First-principles data

formula; system; theory; remark; result
reaction IrO(MeCp)* → IrO* + (MeCp)* on Ir(111); -; r2SCAN+rVV10//rev-vdW-DF2; this method puts whole depositions too far uphill; ΔE_rxn (species adsorbed separately) -0.64 eV
conversion of adsorbed ScHBr₂ and adsorbed hydrogen into adsorbed ScBr₂ and adsorbed H₂ on Al/Sc-terminated Al₃Sc(111); -; RPBE//rev-vdW-DF2; this method puts whole depositions too far uphill; ΔE_rxn (species adsorbed separately) 0.37 eV
strained Si₀.₅Ge₀.₅(001)-(2×1):H, lattice-matched in plane to Si (strain −2.0%); reaction H* + H* → H2(g) (recombinative desorption) at the two atoms of one dimer (Ge-H and Ge-H), slab model with a 2.36 nm² lateral cell; RPBE//r2SCAN+rVV10; "not checked against measurements; one random arrangement of the alloy; other bonds change too; the surface rearranged as it relaxed"; "overall reaction energy, products separated 0.87 eV; reaction energy with products still adsorbed 0.91 eV; energy cost of desorbing the gaseous product from the surface -0.03 eV"
clean surface of amorphous HfO₂; ligand transfer O* + TiF4 → O-TiF3* + F*, which hands F to a top Hf atom (originally bonded to 5 O), periodic surface cell, 1.19 nm² in area; ωB97M-V//r2SCAN+rVV10; "not checked against measurements; one patch of a glass that a learned potential made"; "reaction energy relative to the separated reactants -2.32 eV; lowest reaction energy found among the sites, separated reactants to product -3.60 eV"
elementary step CH₂C(CH)CH₂* + * → CH₂C(C)CH₂* + H* on RuAl(100) with Al termination; -; rev-vdW-DF2; not checked against measurements; ΔE_rxn (species adsorbed separately) 0.48 eV
a-Ta₂O₅ slab with 4.7 OH per nm² following Mo(CO)₆ → Mo(CO)₅(ads) + CO(g); reaction Mo(CO)5* + H2 → Mo(CO)4(H2)* + CO, 1.27 nm² of surface per supercell; ωB97M-V//r2SCAN+rVV10; "not checked against measurements; one patch of a glass that a learned potential made; the reference surface relaxed to a lower form; the slab has a lower form"; "E(adsorbed products) − E(separated reactants) 0.40 eV; ΔE_rxn (separated reactants → separated products) 0.63 eV; reaction energy for desorption of the gaseous product 0.23 eV"
reaction RuCp(CO)* → Ru(CO)* + (Cp)* on Ru(10-15); -; RPBE//rev-vdW-DF2; this method puts whole depositions too far uphill; ΔE_rxn (species adsorbed separately) 0.19 eV
bare W(110) slab; "reaction [I]* + Hf(NMe2)4 → NMe2* + [I]Hf(NMe2)3 (Hf(NMe2)4 = tetrakis(dimethylamido)hafnium) at a full inhibitor layer of iodoethane (bound by EtI → C2H4* + I* + ½ H2; 2.7 per nm²), 1.48 nm² of surface per supercell"; rev-vdW-DF2//r2SCAN+rVV10; not checked against measurements; E(adsorbed products) − E(separated reactants) -0.04 eV
reaction Al(dmap)* → Al* + dmap* on Cu(111); dmap: 1-dimethylamino-2-propoxide; r2SCAN+rVV10//rev-vdW-DF2; this method puts whole depositions too far uphill; ΔE_rxn (species adsorbed separately) 1.59 eV
reaction BC* → B* + C* on Ni/Si-terminated NiSi(111); -; rev-vdW-DF2; "not checked against measurements; the surface itself rearranges"; ΔE_rxn (species adsorbed separately) 0.13 eV
SiN* → N* + Si* on Al/Rh-terminated RhAl(110); -; optB88-vdW//rev-vdW-DF2; not checked against measurements; ΔE_rxn (species adsorbed separately) 0.54 eV
surface reaction SiH₃OC(CF₃)(CHC(CF₃)(O))(ads) → hfac(ads) + SiH₃(ads) on Rh(211); hfac: hexafluoroacetylacetonate; r2SCAN+rVV10//rev-vdW-DF2; "not checked against measurements; a bond is so stretched that an adsorbate may be little more than its pieces; the slab's lower magnetic state isn't used"; ΔE_rxn (species adsorbed separately) -1.95 eV
the reaction MoCl5* + Si* → MoCl4* + SiCl* on Si-terminated Mo5Si3(110); -; optB88-vdW//rev-vdW-DF2; "this method puts whole depositions too far uphill; a bond is so stretched that an adsorbate may be little more than its pieces"; ΔE_rxn (species adsorbed separately) -1.07 eV
I atom transfer from adsorbed SiIOH to the Si-terminated (112) surface of tetragonal MoSi₂, leaving SiOH*; -; r2SCAN+rVV10//rev-vdW-DF2; "not checked against measurements; the surface itself rearranges"; ΔE_rxn (species adsorbed separately) -0.32 eV
Si(100)(2×1)-H, one H atop each dimer atom; "etch step (*Ge)2(*GeH)SiH + H2O2(g) → (*Ge)2SiH(OH) + *GeH(OH) (H2O2 breaking the Si-Ge dimer bond; Ge in place of three of the site's Si neighbours), periodic surface cell, 1.18 nm² in area"; RPBE//r2SCAN+rVV10; not checked against measurements; reaction energy relative to the separated reactants -3.77 eV
Cl loss from cyclic CH(SiCl₃)CHCHCHCH* to cyclic CH(SiCl₂)CHCHCHCH* and adsorbed Cl on Si-terminated CoSi₂(111); -; optB88-vdW//rev-vdW-DF2; not checked against measurements; ΔE_rxn (species adsorbed separately) -0.50 eV
Al(CH₃)₂Cl* + TiBr₄* → Al(CH₃)₂BrCl* + TiBr₃* step on the (110) surface of Al₃Ti with Al termination; -; RPBE//rev-vdW-DF2; "this method puts whole depositions too far uphill; an adsorbate has partly split; the program warned about an electronic state"; ΔE_rxn (species adsorbed separately) -0.25 eV
reaction Mo(CH2CHCH2)Cp(CO)2* + H* → MoCp(CO)2* + CH3CHCH2* on Mo(321); -; rev-vdW-DF2; this method puts whole depositions too far uphill; ΔE_rxn (species adsorbed separately) -0.30 eV
amorphous Al2O3 with 7.2 OH per nm²; reaction O-H* + Hf(NEtMe)4 → O-Hf(NEtMe)3* + HNEtMe (Hf(NEtMe)4 = tetrakis(ethylmethylamido)hafnium), 2.22 nm² cell; r2SCAN+rVV10; "not checked against measurements; one patch of a glass that a learned potential made; the slab has a lower form"; "E(adsorbed products) − E(separated reactants) -1.98 eV; ΔE_rxn (separated reactants → separated products) -1.87 eV; reaction energy for desorption of the gaseous product 0.11 eV"
elementary step SiHBr* + * → SiH* + Br* on NbSi₂(101̄2) with Si termination; -; optB88-vdW//rev-vdW-DF2; not checked against measurements; ΔE_rxn (species adsorbed separately) -0.62 eV
dissociation of adsorbed CH₂CH into adsorbed CH₂C and adsorbed H on the Si-terminated (021) surface of C49-TiSi₂ (indexed with a < c < b); -; r2SCAN+rVV10//rev-vdW-DF2; not checked against measurements; ΔE_rxn (species adsorbed separately) 0.17 eV
reaction Rh(acac)3* + H* → Rh(acac)2* + Hacac* on Si-terminated MnP-type RhSi(011) (axes b < a < c); Hacac: acetylacetone (enol), acac: acetylacetonate; rev-vdW-DF2; this method puts whole depositions too far uphill; ΔE_rxn (species adsorbed separately) -2.75 eV
reaction Al(CH3)3* → Al(CH3)2* + CH3* on Al/Ni-terminated NiAl(110) precovered with 7.5 Cl per nm²; slab area 0.94 × 10⁻¹⁴ cm² per cell; optB88-vdW//rev-vdW-DF2; "this method puts whole depositions too far uphill; the layer rearranges into a higher form than its reference, and a lower one may exist"; ΔE_rxn (species adsorbed separately) -0.48 eV
a-Si₃N₄ with 4.3 F/nm² and 4.3 NH/nm²; reaction F* + HfCl4 → Cl* + HfFCl3, 1.16 nm² of surface per supercell; HSE06-D3(BJ)//r2SCAN+rVV10; "not checked against measurements; its edge-sharing tetrahedra may be unusually reactive; one patch of a glass that a learned potential made; the slab has a lower form"; "E(adsorbed products) − E(separated reactants) -0.80 eV; ΔE_rxn (separated reactants → separated products) 0.29 eV; reaction energy for desorption of the gaseous product 1.09 eV"
methylated amorphous SiO2 (a model of SiOCH), with 2.8 Si-CH3 and 1.4 OH per nm²; "reaction Ru(tmm)(CO)3 → Ru(tmm)(CO)2* + CO (Ru(tmm)(CO)3 = tricarbonyl(trimethylenemethane)ruthenium) at a full inhibitor layer of 1,3-dimethylimidazol-2-ylidene (bound by IMe + H* → C5H9N2*; 0.7 per nm²), 1.45 nm² cell"; optB88-vdW//r2SCAN+rVV10; "not checked against measurements; one patch of a glass that a learned potential made; the slab may have a lower form"; "E(adsorbed products) − E(separated reactants) 0.51 eV; ΔE_rxn (separated reactants → separated products) 0.78 eV"
reaction Co(CO)* → Co* + CO* on Co/Si-terminated CoSi(100) precovered with 9.4 SiCl per nm²; slab area 1.17 × 10⁻¹⁴ cm² per cell; optB88-vdW//rev-vdW-DF2; "this method puts whole depositions too far uphill; the layer rearranges into a higher form than its reference, and a lower one may exist"; ΔE_rxn (species adsorbed separately) 0.34 eV
surface reaction SiHCl₃(a) → SiCl₃(a) + H(a) on the Si termination of HfSi(210) (unit cell axes b < c < a); -; optB88-vdW//rev-vdW-DF2; not checked against measurements; ΔE_rxn (species adsorbed separately) -0.41 eV
the reaction SiCl3CH3* → SiCl2CH3* + Cl* on Si-terminated PtSi(011) (axes b < a < c); -; RPBE//rev-vdW-DF2; not checked against measurements; ΔE_rxn (species adsorbed separately) -1.22 eV
amorphous TiO₂ with 4.1×10¹⁴ OH/cm²; reaction O-H* + MoCl5 → O-MoCl4* + HCl, 1.46 nm² of surface per supercell; optB88-vdW//r2SCAN+rVV10; "not checked against measurements; one patch of a glass that a learned potential made"; "E(adsorbed products) − E(separated reactants) -1.73 eV; ΔE_rxn (separated reactants → separated products) -1.32 eV; reaction energy for desorption of the gaseous product 0.41 eV"
Si₃₆N₂₂C₂₈H₅₄ model of a-SiCN:H at 39 at% H; reaction Si-H + H2O → Si-OH + H2 of one molecule with one Si-H bond, lowest identified by screening such bonds; rev-vdW-DF2 on r2SCAN+rVV10 geometries; "the same calculation in r2SCAN+rVV10 missed its lab check on reaction energies; the glass is a bond-switching model"; reaction energy E_rxn (w.r.t. the isolated molecule and bare glass, by-product outgassed, negative if downhill) -1.19 eV
the reaction cyclo[CCHCHCHCHCH]* → CHCHCHCHCHC* on Ni(111); -; optB88-vdW//rev-vdW-DF2; not checked against measurements; ΔE_rxn (species adsorbed separately) 0.17 eV